r²SCAN+rVV10 gives Ba2TeSe3 in Immm a n(Ba 5p) per atom summed over filled states of 6.0, a barium 5p band centre (filled states only, Fermi level at zero) of -13.53 eV, a n(Te 5s) per atom summed over filled states of 1.9, a tellurium 5s band centre (filled states only, Fermi level at zero) of -11.35 eV, a n(Te 5p) per atom summed over filled states of 3.8 and a n(Se 4p) per atom summed over filled states of 5.1.
DFT-r2SCAN predicts that Fe17Gd2N3 in R-3m has a mean atomic volume of 12.6 Å^3/atom.
r²SCAN+rVV10 predicts that C8H6MoO3 in P21/c has a nearest-neighbour H–C distance of 1.08 angstrom, a nearest-neighbour C–O distance of 1.15 angstrom and a nearest-neighbour Mo–H distance of 1.71 angstrom.
DFT-r2SCAN gives RuMn3Nb2 in C2/m a Mn–Mn nearest-neighbor distance of 2.49 angstrom, a nearest-neighbour Mn–Ru distance of 2.52 angstrom and a nearest-neighbour Nb–Ru distance of 2.91 angstrom.